DFT results

At the RPA@r²SCAN level, Li5HF4 in R-3m shows an energy of formation of -2.62 eV per atom.
According to AM05, TcCuF6 in R-3, #148 (-1.5% biaxial strain in the (0001) plane) (remark: doubtful: the average over energy may be far from the value at the Fermi level itself, and can even change the other way) has a density of states within about 0.2 eV of the Fermi level of 1.472 states/eV per atom.
According to PET-OMat-S (machine-learned potential), Co4CuSe8 in F-43m, #216 has a shear modulus (Hill average) of 16.92 GPa, a Young's modulus (Hill average) of 46.12 GPa, an elastic constant C11 of 75.43 GPa, an elastic constant C12 of 46.24 GPa, an elastic constant C44 of 18.68 GPa and a Poisson's ratio (Hill average) of 0.363.
At the BLYP level, Co2Al3 in I4/mmm (at 4.5 GPa) shows a density of states within about 0.2 eV of the Fermi level of 0.459 states/eV per atom, a spin polarisation near the Fermi level of -5.82 % and a largest spin moment on one atom of 0.503 μB.